First-principles data

* cleavage of C₂H₂* into CHC* and H* on CsCl-structured RuSi(110) with Ru/Si termination and 14.4 preadsorbed Si per nm², 0.97 nm² surface supercell: optB88-vdW//rev-vdW-DF2 (remark: the same calculation in rev-vdW-DF2 missed its lab check on clean surfaces' barriers; the surface itself rearranges; an adsorbed state may be short-lived; the barrier may be too high, as the path starts above the reactants' lowest state; the barrier may be too low, as DFT didn't follow the whole path) transition-state energy relative to the adsorbed reactant 2.01 eV
* CH₃CH₂CHC* → CH₃CHCHC* + H* on the Si-terminated (101̄1) surface of hexagonal MoSi₂: rev-vdW-DF2 (remark: this method missed its lab check) transition-state energy relative to the adsorbed reactant 1.28 eV
* step CH₃CH₂I* → C₂H₅* + I* on p-cymene-precovered Ru(0001) (0.6 p-cymene/nm²), 1.59 nm² cell, cymene: p-cymene: optB88-vdW//rev-vdW-DF2 (remark: the same calculation in rev-vdW-DF2 missed its lab check on clean surfaces' barriers) transition-state energy relative to the adsorbed reactant 0.43 eV, reverse barrier referenced to the products adsorbed separately 1.84 eV
* (CH₃)₂NNH₂* → N(CH₃)₂* + NH₂* step on acac-precovered Ir(111) (3.1 acac nm⁻²), 1.61 nm² cell, acac: acetylacetonate: rev-vdW-DF2 (remark: this method missed its lab check on clean surfaces' barriers; the layer has a lower arrangement that the search missed; the layer rearranges into a higher form than its reference, and a lower one may exist; the search may have missed a lower arrangement of the layer) transition-state energy relative to the adsorbed reactant 0.24 eV
* reaction Ni(CH2CHCH2)(Cp)* → Ni(Cp)* + CH2CHCH2* on Ni-terminated δ-Ni2Si(100) (axes b < a < c) precovered with 3.8 Cl per nm², 1.05 nm² surface supercell: r2SCAN+rVV10//rev-vdW-DF2 (remark: the same calculation in rev-vdW-DF2 missed its lab check on clean surfaces' barriers; the layer rearranges into a higher form than its reference, and a lower one may exist; the barrier may be too high, as the path starts above the reactants' lowest state) transition-state energy relative to the adsorbed reactant 0.65 eV
* decomposition of SiClN(C(CH₃)(NCH(CH₃)₂))(CH(CH₃)₂)* to iPr-amd* and SiCl* on the Ni/Si termination of NiSi(010) (b < a < c axis convention), iPr-amd: N,N'-diisopropylacetamidinate: rev-vdW-DF2 (remark: this method missed its lab check; the surface itself rearranges) transition-state energy relative to the adsorbed reactant 0.27 eV
* reaction CH₃N(CH₂)CH₂* → CH₃NCH₂* + CH₂* on Al/Cu-terminated θ-CuAl₂(101): rev-vdW-DF2 (remark: this method missed its lab check) transition-state energy relative to the adsorbed reactant 1.15 eV
* the reaction Rh(C2H4)2(acac)* → Rh(C2H4)2* + acac* on Rh(111) precovered with 5.1 C2H5 per nm², 1.57 nm² cell, acac: acetylacetonate: r2SCAN+rVV10//rev-vdW-DF2 (remark: the same calculation in rev-vdW-DF2 missed its lab check on clean surfaces' barriers; DFT didn't follow the whole path; the slab's lower magnetic state isn't used) transition-state energy relative to the adsorbed reactant 2.55 eV, ETS − E(gas-phase reactant) 1.76 eV
* the reaction AlH3(N(CH3)3)* → AlH2(N(CH3)3)* + H* on Al/Ni-terminated NiAl(110) precovered with 1.2 iPr-dad per nm², 1.64 nm² cell, iPr-dad: 1,4-diisopropyl-1,4-diazabutadiene: optB88-vdW//rev-vdW-DF2 (remark: the same calculation in rev-vdW-DF2 missed its lab check on clean surfaces' barriers) transition-state energy relative to the adsorbed reactant 0.09 eV, ETS − E(gas-phase reactant) -1.63 eV
* splitting of surface-bound TaF₅ into adsorbed TaF₄ and one fluorine adatom on the silicon-terminated (101̄2) face of TaSi₂ precovered with 13.8 hydrogen atoms per square nanometer, 1.53 nm² surface supercell: optB88-vdW//rev-vdW-DF2 (remark: the same calculation in rev-vdW-DF2 missed its lab check on clean surfaces' barriers; the layer rearranges into a higher form than its reference, and a lower one may exist) transition-state energy relative to the adsorbed reactant 0.88 eV, ETS − E(gas-phase reactant) 0.16 eV
* reaction Al(N(CH3)2)(acac)* → Al(N(CH3)2)* + acac* on Al/Cu-terminated η2-CuAl(001) (axes b < c < a), acac: acetylacetonate: optB88-vdW//rev-vdW-DF2 (remark: the same calculation in rev-vdW-DF2 missed its lab check) transition-state energy relative to the adsorbed reactant 1.67 eV
* reaction Ti(N(CH3)2)2(Cp)* → Ti(N(CH3)2)2* + (Cp)* on Si/Ti-terminated C54-TiSi2(131) (axes a < b < c): optB88-vdW//rev-vdW-DF2 (remark: the same calculation in rev-vdW-DF2 missed its lab check) transition-state energy relative to the adsorbed reactant 2.01 eV
* bond scission CH₃CH₂OH(a) → CH₃CH₂O(a) + H(a) on Mo(110) with an ethylbenzene adlayer of 1.7 molecules/nm², 1.75 nm² cell, PhEt: ethylbenzene: optB88-vdW//rev-vdW-DF2 (remark: the same calculation in rev-vdW-DF2 missed its lab check on clean surfaces' barriers; the search may have missed a lower arrangement of the layer) transition-state energy relative to the adsorbed reactant 0.18 eV, reverse barrier referenced to the products adsorbed separately 1.81 eV
* reaction Al(MeCp)Cl* → Al(MeCp)* + Cl* on Al-terminated D023-ZrAl3(110): r2SCAN+rVV10//rev-vdW-DF2 (remark: the same calculation in rev-vdW-DF2 missed its lab check) transition-state energy relative to the adsorbed reactant 0.17 eV
* reaction Pt(CH3)2(CO)2* → Pt(CH3)2(CO)* + CO* on Si-terminated PtSi(011) (axes b < a < c) precovered with 15.8 Si per nm², 1.58 nm² surface supercell: RPBE//rev-vdW-DF2 (remark: the surface itself rearranges; the search may have missed a lower arrangement of the layer) transition-state energy relative to the adsorbed reactant 0.59 eV, ETS − E(gas-phase reactant) 0.61 eV, ΔETS relative to the clean surface (gas-phase reference for both) 0.19 eV
* Si₃H₈* → SiH₃SiH₂* + SiH₃* on Cl-precovered, Si-terminated NbSi₂(101̄2) (9.1 Cl/nm²), 1.53 nm² surface supercell: rev-vdW-DF2 (remark: this method missed its lab check on clean surfaces' barriers; the surface itself rearranges; an adsorbed state may be short-lived; it may split as it lands; the layer has a lower arrangement that the search missed; the layer rearranges into a higher form than its reference, and a lower one may exist; the search may have missed a lower arrangement of the layer; may include a further rebuilding of the surface; getting through the layer probably has a higher barrier; only an estimate, as no saddle converged) transition-state energy relative to the adsorbed reactant 1.53 eV